Calculated properties

r2SCAN+rVV10 on r2SCAN geometries gives (100) cleavage with P replacing N atoms at the fracture plane in titanium(III) nitride (space group Fm-3m, No. 225) (2.79 P/nm² (1 per 4 in-plane primitive cells), charge-neutral cell, cleaved between planes 2.12 Å apart, Ti and N in the outermost layer of both faces) (remark: not checked against measurements) a segregation energy per P atom from the bulk to the relaxed fracture surface (negative for an embrittler) of -3.68 eV, a relative change in relaxed cleavage energy compared with the pristine crystal of -46.1 % and a relaxed work of separation W_sep (both surfaces combined) of 1.929 J/m².